BaB2GeO6 [R-3, no. 148] by PBEsol (remark: doubtful) -> directionally averaged hole effective mass (harmonic mean) 2.364 m_0
MgRb2I3Cl [Immm, no. 71] by PBEsol (remark: doubtful) -> directionally averaged hole effective mass (harmonic mean) 1.716 m_0